| crystal | symmetry | system | theory | remark | result |
|---|---|---|---|---|---|
| the reaction cyclo[CCHCHCHCHCH]* → cyclo[CCCHCHCHCH]* + H* on Si-terminated hexagonal MoSi2(10-11) | - | - | harmonic transition-state theory on rev-vdW-DF2 | this method missed its lab check on barriers | log₁₀ of the forward rate constant k_f (s⁻¹) at 200 °C 4.3; log₁₀ of the forward rate constant k_f (s⁻¹) at 300 °C 5.7; log₁₀ of the forward rate constant k_f (s⁻¹) at 400 °C 6.7; log10 of the reverse reaction rate per site in s⁻¹ at unit coverages and 300 °C 1.5 |
| otherwise H-covered Si(001)-(2×1) with SB steps (rebonded) | - | reaction H2Se(g) → SeH* + H* (dissociative adsorption) at two neighbouring rebonded atoms at a step's foot (bare Si and bare Si), 4.73 nm² cell | rev-vdW-DF2//r²SCAN+rVV10 | r2SCAN+rVV10 missed its lab check on barriers | E_a from the adsorbed state -0.04 eV; transition-state energy relative to the separated reactants -0.35 eV; activation energy of the reverse reaction 2.58 eV; energetic span of the reaction path (largest rise from any state to a later one) 0.00 eV |
| Cl substituting for Al at the coincidence interface of Al3Sc(111) with Si-terminated 3C-SiC(111) | - | one solute atom per 1.16 nm², matched at 4:13 surface cells, rotated by 13.9°, SiC strained by 4.1% and 4.1% | r²SCAN | this method missed its lab check; an idealized interface, with no sites tried inside the SiC; the conductor would break within itself first; includes a transfer of charge that parted faces wouldn't have | change in Griffith work of interfacial separation per solute atom (Rice-Wang, negative if embrittling), solute on the SiC fracture surface -1.89 eV; solute-induced change in the work of separation per unit area, with the solute left on the SiC fracture surface -0.26 J/m^2 |
| pristine molybdenum (110) substrate | - | C atom (bonded to 3 H and Al, and to Mo of the surface) of intact adsorbed AlMe2(OiPr), coverage 0.89 per nm² | r²SCAN ΔSCF on r²SCAN+rVV10 geometries | its lab check passed, but had no case like this; at best metastable, as a reacted form is lower | Fermi-referenced C 1s XPS binding energy calibrated to a single measured peak 283.52 eV |
| In-Ga-O in the amorphous phase (In:Ga at. ratio 3:1) | - | O atom (bonded to 2 In and 1 Ga; 3.24 Å from the defect) at an O vacancy (charge +2; the missing O was bonded to 4 In; nearest metals In at 2.4 Å, In at 2.5 Å, In at 2.6 Å, In at 3.1 Å and In at 3.2 Å) | r²SCAN | such values missed their lab check; a learned potential made the glass; includes a lasting rearrangement of the glass | ¹⁷O quadrupole coupling C_Q (eQV_zz/h) 4.34 MHz; η_Q 0.59 |
| gas-phase reaction InMe2(OSiH3) → InMe(OSiH3) + Me | - | - | ωB97M(2)//PBE0-D3(BJ) | not checked against measurements | reaction enthalpy for bond cleavage at 298 K 265.4 kJ mol⁻¹ |
| subsurface F interstitial at the Si-terminated TaSi2(10-12) surface | - | 1.0 F atoms/nm², most stable site 2.15 to 4.3 Å deep | r²SCAN+rVV10 on rescaled rev-vdW-DF2 geometries | the same calculation in rev-vdW-DF2 missed its lab check on pure metals; a host atom moved far off its site | formation energy of absorbed fluorine from HF(g) with ½ H2(g) as byproduct (negative means exothermic) 2.45 eV; energy relative to the F adatom 3.76 eV |
| Ca-doped BaTiO3 perovskite (4 Ca replacing Ba per 8 f.u.) | - | one quasi-random cell, stress-free, space group Pmm2, pseudocubic axes a ≤ b ≤ c, single domain at 0 K and fixed strain | GGA-PBEsol | the same calculation in r2SCAN+rVV10 missed its lab check; the perovskite cell's tilts and polarity may come from its cation order; the cell is polar, so this may be a frozen ferroelectric's response | average total (electronic + ionic) dielectric constant 96.4; static ε_r (E ∥ a) 102; b-axis static k value 162; zero-frequency relative permittivity for E ∥ c 25.2 |
| non-crystalline InGaZnO4 formed by cooling at 270 kelvin per picosecond | - | O atom (bonded to 1 In and 2 Ga at 1.83 to 2.14 Å), defect-free, quenched sample 5 | LAK on r²SCAN geometries | such values missed their lab check; a learned potential made the glass | ¹⁷O quadrupole coupling C_Q (eQV_zz/h) 6.07 MHz |
| freestanding Hf0.5Zr0.5O2 membrane with (001) faces and 12 cation layers, derived from the polar oIII polymorph (Pca2_1) | - | polar axis c, Hf and Zr in alternate planes, 1×2 cell, with 1 × (O²⁻ added on the positive face and O²⁻ taken off on the negative face) per 53 Å² cell | r²SCAN+rVV10 | not checked against measurements | average bond length of 2-fold coordinated O at the positive polar surface 1.98 Å; mean net Bader charge of O coordinated to 2 metal atoms at the positive polar face -1.27 e; average bond length of 4-fold coordinated O at the positive polar surface 2.24 Å; mean net Bader charge of O coordinated to 4 metal atoms at the positive polar face -1.38 e |
| hcp Ru(0001) / Mo-terminated A15 Mo3Al(001) junction | - | listed from the bottom up, matched at 15:4 surface cells, strained by up to 1.7%, each crystal's close-packed rows turned from the last one's by 14° | r²SCAN + Landauer transport | this method missed its lab check on sharp joins of pure metals; an idealized interface; a lower structure may exist | AR 1.74 fΩ m²; average electron reflection coefficient, incident from the bottom Ru 79.8 %; R̄ for electrons incident from the upper Mo3Al 38.0 %; specific Landauer conductance (per unit area) 0.3378 ×10¹⁵ S/m² |
| In-Zn-O in the amorphous phase (In:Zn at. ratio 1:5) | - | O atom (bonded to 1 In and 3 Zn; 3.27 Å from the defect) at an O vacancy (charge 0; the missing O was bonded to 4 Zn; nearest metals Zn at 1.4 Å, Zn at 1.7 Å, Zn at 2.1 Å, Zn at 2.5 Å and Zn at 3.6 Å) | LAK on r²SCAN geometries | such values missed their lab check; a learned potential made the glass | ¹⁷O quadrupole coupling C_Q (eQV_zz/h) -1.89 MHz |
| amorphous TiO2 with 4.1 OH/nm² | - | reaction Ru(tmm)(CO)3 → Ru(tmm)(CO)2* + CO (Ru(tmm)(CO)3 = tricarbonyl(trimethylenemethane)ruthenium) at a full inhibitor layer of trimethoxy(propyl)silane (bound by Si(nPr)(OMe)3 + H* → SiC5H13O2* + CH4O; 2.0 per nm²), 1.46 nm² cell, gas at 10 Pa | transition-state theory on r²SCAN+rVV10 | not checked against measurements; one patch of a glass that a learned potential made; with estimated vibrations | log10 of the net turnover frequency in s⁻¹ at 150 °C, neglecting competing reactions -16.8; log10 of the net turnover frequency in s⁻¹ at 250 °C, neglecting competing reactions -13.8; log10 of the net turnover frequency in s⁻¹ at 350 °C, neglecting competing reactions -11.7 |
| gaseous SiHMe2Cl | - | name: chlorodimethylsilane | PBE0-D3(BJ)//ωB97X-D3(BJ) | not checked against measurements; the ion is at best metastable | E(neutral) − E(anion) at the anion's equilibrium geometry 1.81 eV |
| phosphorus substituting for a threefold-coordinated silicon atom bonded to three nitrogen atoms close to the interface of SiO2 on Si3N4 | - | 6.8 Å into the amorphous Si3N4 from interface 1 | HSE | one site in one model | total spin magnetization in charge state +2 0.00 Bohr magnetons; nearest-neighbor distance of the P atom, to N, charge state +2 1.607 Å; atomic charge of P in the intrinsic atomic orbital basis, charge state +2 1.80 e |
| amorphous SiO2 with 4.1 OH per nm² | - | (cyclopentadienyl)tris(dimethylamido)hafnium adsorbed on a full inhibitor layer of pivalic acid (bound by tBuCOOH + OH* → C5H9O2* + H2O; 2.8 per nm²), 1.45 nm² cell, gas at 10 Pa | transition-state theory on optB88-vdW//r²SCAN+rVV10 | not checked against measurements; one patch of a glass that a learned potential made; the slab has a lower form; with estimated vibrations | log10 of the equilibrium fractional coverage by the intact molecule at 250 °C, ignoring reactions -3.8 |
| AlH(CH3)(a) → Al(CH3)(a) + H(a) on the Al-terminated (110) face of Al3Ta | - | - | harmonic transition-state theory on RPBE//rev-vdW-DF2 | - | log₁₀ of the forward rate constant k_f (s⁻¹) at 200 °C 7.1; log₁₀ of the forward rate constant k_f (s⁻¹) at 300 °C 8.3; log₁₀ of the forward rate constant k_f (s⁻¹) at 400 °C 9.2 |
| gaseous SiH(thf) | - | name: hydrido(tetrahydrofuran)silicon | ωB97M-V//ωB97X-D3(BJ) | not checked against measurements | adiabatic ionisation energy 5.50 eV |
| clean GaAs(001)-β2(2×4) | - | reaction As2(g) → As2* (adsorption of a growth species), 2.55 nm² cell | HSE06-D3(BJ)//r²SCAN+rVV10 | not checked against measurements | E_ad (< 0 for a bound adsorbate) -1.77 eV |
| gas-phase electron-impact dissociative ionization e + MoOFCl → MoOF⁺ + Cl + 2e | - | - | ωB97M-V//ωB97X-D3(BJ) | not checked against measurements | thermochemical threshold at 0 K 12.76 eV |
| NMe3 adsorbed on hydroxylated α-Al2O3(0001), with 15.3 bridging OH per nm² | - | coverage 0.73 per nm², intact | ωB97M-V//r²SCAN+rVV10 | not checked against measurements | binding energy to the surface (negative if bound) -0.66 eV |
| step MoBr4* + H* → MoBr3* + HBr* on Mo3Si(110) with Si termination | - | - | r²SCAN+rVV10//rev-vdW-DF2 | this method puts whole depositions too far uphill | Δ_rE for separately adsorbed species 0.45 eV |
| amorphous 2:1:2 indium-gallium-zinc oxide | - | In atom (bonded to 5 O; 3.73 Å from the defect) at an O vacancy holding two H (charge +2; as one H on metal and a hydroxyl; the missing O was bonded to 2 In and 2 Zn; nearest metals In at 2.2 Å, In at 2.6 Å, Zn at 2.7 Å, Zn at 3.0 Å and In at 3.8 Å) | r²SCAN | such values missed their lab check, which had only other elements; a learned potential made the glass; the structure isn't a minimum in HSE06; the sign means little, as η is near 1 | C_Q (e²qQ/h) of ¹¹⁵In 233 MHz; η_Q 0.95 |
| amorphous Ga2O3 | - | O atom (bonded to 3 Ga; 2.32 Å from the defect) at an O vacancy holding two H (charge 0; as two H on metals; the missing O was bonded to 3 Ga; nearest metals Ga at 1.7 Å, Ga at 1.9 Å, Ga at 2.1 Å, Ga at 2.9 Å and Ga at 3.2 Å) | r²SCAN | not checked against measurements; a learned potential made the glass; with the core hole its sign may differ | initial-state ΔBE(O 1s) vs. the O mean in the defect-free film 0.40 eV; initial-state O 1s core-level shift (CLS) from the same atom's binding energy in the pristine structure -0.17 eV |
| O–Si bond cleavage in adsorbed SiO, leaving O* and Si*, on Al3Sc(111) with mixed Al/Sc termination | - | - | RPBE//rev-vdW-DF2 | - | E_a from the adsorbed reactant 0.15 eV; TS energy vs. gas-phase reactant -1.85 eV |
| amorphous MoO3 with 4.1 OH per nm² (a model of molybdenum's native oxide) | - | reaction Mo(cht)(CO)3 → Mo(cht)(CO)2* + CO (Mo(cht)(CO)3 = tricarbonyl(cycloheptatriene)molybdenum), 1.46 nm² cell, gas at 10 Pa | transition-state theory on HSE06-D3(BJ)//r²SCAN+rVV10 | r2SCAN+rVV10 missed its lab check on sticking probabilities; an electron probably moves on adsorption; an upper limit; from a constrained structure, not a true saddle; one patch of a glass that a learned potential made; with estimated vibrations | log10 of the net turnover frequency in s⁻¹ at 150 °C, neglecting competing reactions 1.8; log10 of the net turnover frequency in s⁻¹ at 250 °C, neglecting competing reactions 1.0; log10 of the net turnover frequency in s⁻¹ at 350 °C, neglecting competing reactions 0.5; log10 of the net turnover frequency in s⁻¹ at 450 °C, neglecting competing reactions 0.1 |
| bare RuAl(110) surface | - | surface Ru atom (bonded to 6 Al and 4 Ru, and to C of the adsorbate; 0.1 Å above the adsorbate-free surface's top heavy atom; one of 2 alike) beside reacted InMe3 (split into CH3In (on Al and Ru) and 2 × CH3 (on Al and Ru)), coverage 1.00 per nm² | r²SCAN+rVV10 | other products may be lower | Ru-Al bond length (min) 2.57 Å; d_max(Ru–Al) 2.64 Å; shortest Ru–Ru bond length 2.94 Å; longest Ru–Ru bond 3.03 Å; interatomic distance of the Ru-C bond (substrate to adsorbate) 2.27 Å |
| LiC6 | P6/mmm | - | r²SCAN | not checked against measurements | Sharvin conductance per unit area through the (0001) plane 0.313 ×10¹⁵ S/m²; Sharvin conductance per unit area through the (10-10) plane 0.712 ×10¹⁵ S/m²; Sharvin conductance per unit area through the (11-20) plane 0.705 ×10¹⁵ S/m²; Sharvin conductance per unit area through the (10-11) plane 0.543 ×10¹⁵ S/m²; ballistic conductance per area, mean over all planes 0.594 ×10¹⁵ S/m² |
| gas-phase negative ion formation via e⁻ + InI3 → InI2⁻ + I | - | - | B2GP-PLYP-D3(BJ)//ωB97X-D3(BJ) | not checked against measurements | thermochemical threshold at 0 K -0.70 eV |
| clean Si(001)-(2×1) | - | reaction AsH2C(CH3)3(g) → AsHC(CH3)3* + H* (dissociative adsorption) at neighbouring atoms of two dimers in one row (bare Ge and bare Ge), 2.36 nm² cell | HSE06-D3(BJ)//r²SCAN+rVV10 | r2SCAN+rVV10 missed its lab check on barriers; the path was followed in a higher electronic state | E_a from the adsorbed state 0.72 eV; transition-state energy relative to the separated reactants -0.84 eV; activation energy of the reverse reaction 1.12 eV |
| GeSi3 | P-4m2 | Na_{Ge} center, an ordered alloy | HSE | this method missed its lab check | (+/0) defect level above the top of the valence band 0.20 eV; (+/0) defect level below the bottom of the conduction band 0.72 eV; (0/-) defect level above the top of the valence band 0.72 eV; (0/-) defect level below the bottom of the conduction band 0.21 eV |
| a free-standing (100) film of 6 cation layers cut from polar orthorhombic (Pca21) HfO2 | - | polar axis c, bare | HSE06 on r²SCAN+rVV10 geometries | not checked against measurements | surface energy γ (mean of both faces) 1.52 J/m^2; energy difference E − E_m (m: bulk monoclinic P21/c phase) 473.2 meV per cation; energy of the parent bulk crystal relative to the bulk monoclinic (P21/c) phase 72.4 meV per cation; unsigned vacuum potential jump ΔV_vac between opposite faces 0.00 eV |